Calculated properties

When FeMo$_{4}$Nd$_{9}$ in P6$_{3}$/mmc is calculated with DFT-PBE (remark: 4f levels left out), the calculated k-mesh bandgap (can be wider than the actual bandgap, values under 0.1 eV given as 0) is 0.00 eV. We ran DFT-PBE on NiDyGe$_{2}$ in Immm (remark: 4f levels left out) and found that its calculated k-mesh bandgap (can be wider than the actual bandgap, values under 0.1 eV given as 0) is 0.00 eV. When NbVNaO$_{4}$ in C2 is calculated with DFT-r2SCAN, the calculated k-mesh bandgap (can be wider than the actual bandgap, values under 0.1 eV given as 0) is 0.31 eV. When MnSrF$_{5}$ in P2$_{1}$2$_{1}$2$_{1}$ is calculated with DFT-r2SCAN, the calculated k-mesh bandgap (can be wider than the actual bandgap, values under 0.1 eV given as 0) is 1.45 eV.